Computed values

Rb3K5O4 [P-43m]
functional: DFT (r2SCAN)
net moment: 0.0 μB/atom

Cu2CrO4 [I41/amd]
functional: DFT (PBE)
net moment: 0.0 μB/atom

Cu<sub>2</sub>CoO<sub>4</sub> [P-1]
functional: r²SCANh
net moment: 0.1 μB/atom

BaC<sub>4</sub>O<sub>4</sub> [I4/mcm]
functional: PBE0
net moment: 0.0 μB/atom

Li3Sb [Fm-3m]
functional: HSEsol
net moment: 0.0 μB/atom

Ca<sub>2</sub>FeClF<sub>6</sub> [P4/mmm]
functional: r²SCAN+U
net moment: 0.0 μB/atom

SrCo<sub>2</sub>ThO<sub>6</sub> [P1]
functional: r²SCANh
net moment: 0.0 μB/atom

CrO<sub>2</sub> [C2/m]
functional: DFT (r2SCAN)
net moment: 0.7 μB/atom
experiment: CrO2 (rutile, P42/mnm): saturation moment per atom 0.67 μB (magnetization)

IrPTe [P2<sub>1</sub>3]
functional: DFT (PBE)
net moment: 0.0 μB/atom

Ba2AlMoO6 [I4/mmm]
functional: r²SCAN+U
net moment: 0.0 μB/atom

Fe<sub>2</sub>MoO<sub>4</sub> [P4<sub>1</sub>22]
functional: hybrid DFT (HSE06)
net moment: 0.0 μB/atom
experiment: Fe2MoO4 (inverse spinel, Fd-3m): saturation moment per atom 0.0257 μB (0 K)

Hg<sub>2</sub>PtI<sub>6</sub> [P-1]
functional: r²SCAN+rVV10
net moment: 0.0 μB/atom

Th<sub>7</sub>Co<sub>3</sub> [P6<sub>3</sub>mc]
functional: DFT (PBE)
net moment: 0.0 μB/atom

K<sub>9</sub>Pb [P6<sub>3</sub>/m]
functional: DFT (r2SCAN)
net moment: 0.1 μB/atom

ScPtSn [P-62c]
functional: DFT (r2SCAN)
net moment: 0.0 μB/atom

K<sub>3</sub>Fe<sub>2</sub>Br<sub>2</sub>Cl<sub>7</sub> [C2/m]
functional: r²SCAN+U+rVV10
net moment: 0.0 μB/atom

RbAlCl<sub>4</sub> [Pnma]
functional: r²SCAN+rVV10
net moment: 0.0 μB/atom

zinc blende BeTe
functional: hybrid DFT (HSE06)
net moment: 0.0 μB/atom

NaOsO3 [Im-3]
functional: DFT (r2SCAN)
net moment: 0.0 μB/atom

NaLiCo<sub>3</sub>S<sub>4</sub> [P3m1]
functional: r²SCAN+rVV10
net moment: 0.0 μB/atom

CoMn(BO<sub>3</sub>)<sub>2</sub> [R-3]
functional: r²SCAN+U
net moment: 0.0 μB/atom

Ca<sub>2</sub>CoZr<sub>2</sub>O<sub>7</sub> [C2/c]
functional: r²SCAN+U
net moment: 0.0 μB/atom

CaThTa<sub>2</sub>O<sub>8</sub> [P2]
functional: DFT (r2SCAN)
net moment: 0.0 μB/atom

CeZrTaO<sub>6</sub> [Cm]
functional: DFT (PBE)
net moment: 0.1 μB/atom

Nb<sub>8</sub>C<sub>4</sub>Te<sub>7</sub> [P3m1]
functional: DFT (PBE)
net moment: 0.0 μB/atom

Rb<sub>2</sub>TaNF<sub>4</sub> [P4mm]
functional: r²SCAN+rVV10
net moment: 0.0 μB/atom

Ti<sub>2</sub>NbCu [P4/mmm]
functional: DFT (PBE)
net moment: 0.0 μB/atom

LiV4O8 [Cc]
functional: r²SCAN+U
net moment: 0.4 μB/atom

HfH3(BH4) [Pccm]
functional: DFT (PBE)
net moment: 0.0 μB/atom

Na<sub>2</sub>AuBi [Cmcm]
functional: r²SCAN+rVV10
net moment: 0.0 μB/atom

Ba<sub>7</sub>NbSi<sub>2</sub>N<sub>9</sub> [P2<sub>1</sub>/m]
functional: DFT (r2SCAN)
net moment: 0.0 μB/atom

RbMgHfF<sub>7</sub> [Cmcm]
functional: DFT (r2SCAN)
net moment: 0.0 μB/atom